First-principles data

Compound  Case  Theory  Remark  Activation barrier (from the adsorbed state) [eV]  Transition-state energy (relative to the separated reactants) [eV]  Reverse barrier [eV]  Overall barrier (largest rise from any state to a later one) [eV]
a-SiO2 surface with OH coverage of 4.1 nm⁻²  etch step (*O)2SiF2 + CF4(g) → (*O)SiF3 + *OCF3 (CF4 breaking the Si-O back bond; once the site has reacted with 1 HF), at the Si that starts bonded to F at 1.57, F at 1.58, O at 1.60 and O at 1.61 Å, whose 1.61 Å bond breaks, 1.45 nm² cell  rev-vdW-DF2//r2SCAN+rVV10  r2SCAN+rVV10 missed its lab check on barriers; one patch of a glass that a learned potential made; one site of one small amorphous model; the surface is metastable, as it has a lower form  2.79  2.56  2.92  2.79